Calculated properties

MACE-MPA-0+D3(BJ) (machine-learned potential) predicts that Si2GeO6 (C2) has a V/N of 13.0 A^3/atom.
GGA-PBEsol predicts that a (11$\bar{2}$0)-oriented rhombohedral SnCdO$_3$ surface (11.0 Å film) has an electron affinity (EA) of 5.74 eV.
r2SCAN meta-GGA gives O-site F (FO) (site 2 of 4) in Zn$_3$CaO$_4$ (R3m, rhombohedral) (25% F) a calculated largest spacing between adjacent energy levels near the Fermi level of 0.831 eV and a calculated energy gap between occupied and unoccupied states of 0.000 eV.
DFT-LDA gives a neutral Cu interstitial (Cu$_\text{i}$) in marcasite FeS$_2$ (Pnnm, orthorhombic) (24-atom cell) a calculated largest spacing between adjacent energy levels near the Fermi level of 0.333 eV and a calculated energy gap between occupied and unoccupied states of 0.000 eV.
r2SCAN meta-GGA gives CuZrSi$_2$ (P4/nmm, tetragonal) a unit-cell edge length a of 3.690 Å and a lattice parameter c of 9.089 Å.
WC gives a (010)-oriented TiHf$_2$C$_3$ surface (Immm, orthorhombic) (4.5 Å film) (remark: doubtful: it includes the strain energy of another functional's geometry) a specific surface energy of 2.06 J/m2.
RPBE gives the (100) surface of Sr2MgB2O6 (C2/m) (11.8 Å film) (remark: doubtful: it includes the strain energy of another functional's geometry) a specific surface energy of 0.87 J/m2.
GGA-PBE predicts that a (001)-oriented Fe$_2$MoB$_4$ surface (Immm, orthorhombic) (18.9 Å film) has a mean NN distance of 1.948 Å, a slab thickness between the outermost nuclei of 17.21 Å and a min. internuclear distance of 1.785 Å.
r2SCAN meta-GGA gives Rh (Fm-3m) an electronic density of states near the Fermi level (within about 0.4 eV) of 1.329 states/eV per atom.
GGA-PBEsol predicts that a neutral native Li interstitial (Li$_\text{i}$) in Nb$_2$LiNaO$_6$ (R3, rhombohedral) (40-atom cell, from the pure elements) (remark: doubtful: it includes the strain energy of another functional's geometry) has an E$_f$ of -0.95 eV.
GGA-PBEsol predicts that Al$_2$GaInP$_4$ (R3m, rhombohedral) has a calculated largest spacing between adjacent energy levels near the Fermi level of 1.116 eV and a calculated energy gap between occupied and unoccupied states of 1.116 eV.
DFT-LDA predicts that HgCdSSe (P3m1, trigonal) has a V/N of 25.9 A^3/atom.